First-principles data

[r²SCAN+rVV10, averaged at 300 K] TlScF6 [R-3]: mean hole mass = 8.63 mₑ
[r²SCAN+rVV10] K2NiF4-type Ca2GeO4 [I4/mmm], (110) surface (remark: may be polar): surface energy = 2.60 J/m²
[r2SCAN] HfOZr2(210) slab [Pnna]: adsorption energy of whole N2 in r2SCAN = -3.73 eV
[r2SCAN] GaMg2Pt3 [R-3m], neutral Pt vacancy defect, μ_Pt at the Pt-rich limit: formation energy = 2.16 eV
[r2SCAN] BaGaN(20-3) slab [C2/m]: work function = 2.46 eV
[r²SCAN+rVV10] SrCaTiNbO6 [F-43m], (100) surface: surface energy = 1.41 J/m²
[HSE06 with spin-orbit coupling where it matters, at 300 K] N2TiZn [Pna21]: density-of-states mass of the holes in HSE06 = 5.17 mₑ
[PBEsol] LiRh2Si2 [P4/mbm]: formation energy = -0.81 eV per atom
[RPBE] Al2IrOs(110) slab [Fm-3m]: adsorption energy of CO by RPBE = -2.352 eV
[r2SCAN] Ir3Al5 [C2/c]: mean energy of a set of vacancies = 1.18 eV
[derived from HSE06, and from the study of self-trapping (r²SCAN, with the carrier's self-interaction removed), with any spin-orbit correction] Ba3O6Y2 [I4/mmm]: computed band gap, with any spin-orbit shift, less the depth of the self-trapped hole's level = 2.61 eV
[r²SCAN+U] Ti2VO4 [C2/m], (101) surface: surface energy = 1.18 J/m²
[r²SCAN, against HSE06's band edges] B2O6Sr3 [R-3c], H interstitial: defect's donor level, below the conduction-band bottom = 2.72 eV, defect's deepest level, from the nearer band edge = 2.72 eV, defect's acceptor level, above the valence-band top = 3.56 eV, formation energy of interstitial H⁺ at the valence-band top, from H2 gas = -1.30 eV
[HSE06] KLiTe [P4/nmm]: computed band gap = 3.28 eV
[LDA] BNi3(210) slab [Pnma], spin-unpolarized: surface energy = 3.17 J/m²
[r²SCAN+rVV10] Pb2BrClF2 [P4mm]: formation energy = -1.98 eV per atom